First-principles data

Within HSE06, a Cd<sub>Si</sub> center in 4H-SiC (4H polytype, charge +1, spin 3/2, on the hexagonal site of Si, about C3v symmetry, nucleus: C with 4 Si at 1.88 to 1.89 Å, 2.88 Å from the atom with the most spin, mean of 6 alike) is found to have a principal ¹³C hyperfine value (smallest in size) of 1.34 MHz, a principal ¹³C hyperfine value (middle in size) of 1.48 MHz, a principal ¹³C hyperfine value (largest in size) of 8.01 MHz and a core-polarization part of the isotropic ¹³C hyperfine coupling of -2.45 MHz.